Computed values

## monoclinic GeO$_{6}$Si$_{2}$ (space group C2), shear strain of +1.5% between the [100] and [010] directions
DFT-PBE results
mean distance to the closest neighbouring atom: 1.645 angstrom
minimum first-shell coordination distance d$_{min}$ of Si: 1.627 angstrom
longest Si bond length in the first coordination shell: 1.637 angstrom

## zincblende silicon carbide
SevenNet-l3i5+D3(BJ) (machine-learned potential) results
modulus of rigidity (Hill average): 125.0 GPa
E$_{Hill}$: 312.5 GPa
relative energy vs. the wurtzite polymorph: -3.27 meV per atom
ν$_{VRH}$: 0.250
empirically estimated Vickers hardness: 18.88 GPa
v$_{L}$ (polycrystal): 10.75 km s⁻¹
experiment: shear modulus 168.3 GPa (β, cubic), Young's modulus 400 GPa (β, ceramic), Poisson's ratio 0.17 (3C, 298 K, isotropic aggregate average from single-crystal elastic constants), microindentation hardness 25.5 GPa (β), longitudinal speed of sound 11.2 km/s (cubic)